Calculated properties

PBEsol on HSE06 geometries run on zinc-blende GaAs [F-43m], Ga on As's site next to Ga on As's site, charge 0, spin 1, about Cs symmetry, nucleus: As with 4 Ga at 2.45 to 2.48 Å, 3.92 Å from the atom with the most spin, mean of 2 alike (remark: the ground state is unsure; not a gapped ground state in this method) finished: quadrupole coupling constant e²qQ/h of ⁷⁵As = 10.4 MHz, ∫(ρ↑ − ρ↓) dV over the atom's Voronoi cell = 0.036 electrons